Calculated properties

Cd3S2Se (Immm)
functional: hybrid DFT (HSE06)
remark: doubtful
calculated lowest direct bandgap: 0.839 eV

ZrNbTiN3 (P6_322)
functional: DFT-PBEsol
ΔHf: -1.4 eV atom⁻¹

Ti2Cr (Cmcm), -2.4% uniaxial strain along [010]
functional: PET-MAD-S 1.6 (machine-learned potential)
volume per atom: 15 Å3/atom

NiAs-type ScTe (P63/mmc)
functional: hybrid DFT (HSE06)
DOS within ~0.2 eV of EF: 0.540 states/eV per atom

Ag2GaAl2 (P2/m)
functional: PET-OMat-S (machine-learned potential)
remark: without LO-TO splitting
highest optical phonon frequency at Γ: 306 cm^-1

SrCaLa2Cu (P4/mmm)
functional: hybrid DFT (HSE06)
lowest zone-center optical phonon frequency (negative if imaginary): 42.76 cm^-1

In2SSe2 (Cc)
functional: DFT-PBEsol
electron band mass: 0.13 m0

Hg4SSeTe2 (P3m1)
functional: DFT-PBEsol
remark: without LO-TO splitting
highest optical phonon frequency at Γ: 232 cm^-1

CaMg2Bi2 (P-3m1), +0.75% biaxial strain in the (0001) plane
functional: DFT (r2SCAN)
E_strained − E_unstrained: 0.920 meV atom⁻¹
average in-plane stress (σxx + σyy)/2 (tensile > 0): 0.664 GPa

WMoTiC3 (P-6)
functional: DFT-PBEsol
remark: without LO-TO splitting
highest optical phonon frequency at Γ: 669 cm^-1

ScTiZn4Al2 (P4/mmm)
functional: hybrid DFT (HSE06)
volume per atom: 16 Å3/atom

LaYGaIn (F-43m)
functional: DFT (r2SCAN)
room-temperature resistivity: 32 micro-ohm cm

MgCu2Cd (Fm-3m)
functional: PET-OMAD-S (machine-learned potential)
volume per atom: 15 Å3/atom

Mg3TlN (Pm-3m)
functional: OFR2
calculated band gap: 0.0 eV

PdPt (C2/m)
functional: r²SCAN+D3(BJ)
volume per atom: 15 Å3/atom

chalcopyrite BeGeN2, -0.8% biaxial strain in the (100) plane
functional: TM
volume per atom: 9 Å3/atom